Calculated properties

Calculations on ZnHgSeTe in No. 9 with PBEsol yield a B_0 of 51 GPa.
Calculations on Ni5Fe4 in No. 139 with EAM (force field) yield a B_0 of 144 GPa.
With HSE06, we obtain for GaCu4Sc in No. 216 a B_0 of 116 GPa.
With PBEsol, we obtain for SnInAl3O8 in No. 8 a B_0 of 154 GPa.
Calculations on Zn4GeSe5 in No. 79 with PET-OMAD-S (machine-learned potential) yield a B_0 of 60 GPa.
Calculations on CoRuLaB2 in No. 119 with PET-OMat-S (machine-learned potential) yield a B_0 of 117 GPa.
Calculations on Cu8NiCo3 in No. 164 with EAM (force field) yield a B_0 of 133 GPa.
Calculations on Ni3Sc5 in No. 123 with PET-OMat-S (machine-learned potential) yield a B_0 of 73 GPa.
Calculations on Al2Cd3Te6 in No. 146 with MACE-MPA-0 (machine-learned potential) yield a B_0 of 24 GPa.
Calculations on YMg2 in No. 139 with MACE-MPA-0 (machine-learned potential) yield a B_0 of 35 GPa.
Calculations on InAlB2N4 in Pmm2 with PET-OMat-S (machine-learned potential) yield a B_0 of 222 GPa.
Calculations on Ga3In2PAs4 in No. 160 with PET-MAD-S 1.6 (machine-learned potential) yield a B_0 of 61 GPa.
Calculations on Nb2Cs2TeSSe4 in No. 1 with r2SCAN yield a B_0 of 15 GPa.
Calculations on CdAl4P4S in R3m with MACE-MPA-0 (machine-learned potential) yield a B_0 of 85 GPa.
Calculations on LaNa2CsI6 in No. 146 with SevenNet-l3i5+D3(BJ) (machine-learned potential) yield a B_0 of 13 GPa.
With rVV10, we obtain for MoSn2S2Se4 in No. 164 a B_0 of 38 GPa.